When the (010) surface of Na2S (space group Pnma) (10.8 Å film) is calculated with HSE06, the VBM depth below vacuum is 4.76 eV.

We ran HSE06@PBE on the (100) facet of In2AlN3 (space group Cmc2_1) (15.3 Å film) and found that its VBM depth below vacuum is 6.03 eV.

We ran vdW-DF-cx on a freestanding sheet of WSSe (space group P-3m1) (2 layers) (remark: doubtful) and found that its VBM depth below vacuum is 4.48 eV.

We ran LDA on the (11-20) surface of In5NAs4 (space group R3m) (6.3 Å film) and found that its VBM depth below vacuum is 5.03 eV.

When a (001) surface slab of TeO2 (about 9 Å thick) is calculated with PW91, the VBM depth below vacuum is 5.32 eV.

We ran GGA-PBE on the (010) facet of Ga4PAs2Sb (space group Cm) (10.3 Å film) and found that its VBM depth below vacuum is 4.87 eV.

We ran WC on the (10-10) surface of Mg2SnS3 (space group P-3m1) (6.6 Å film) and found that its VBM depth below vacuum is 5.71 eV.

When a freestanding sheet of WSTe (space group R3m) (2 layers) is calculated with LDA (remark: doubtful), the VBM depth below vacuum is 3.22 eV.

We ran LDA on the (001) surface of MgZnO2 (space group I41/amd) (8.6 Å film) and found that its VBM depth below vacuum is 4.98 eV.

We ran HSEsol on the (11-20) surface of ScGaAlN3 (space group P3m1) (9.2 Å film) and found that its VBM depth below vacuum is 5.09 eV.

We ran GGA-PBEsol on the (110) facet of chalcopyrite CuGaSe2 (5.9 Å film) and found that its VBM depth below vacuum is 5.32 eV.

We ran GGA-PBE on a sheet of BiSbTe3 and found that its VBM depth below vacuum is 5.10 eV.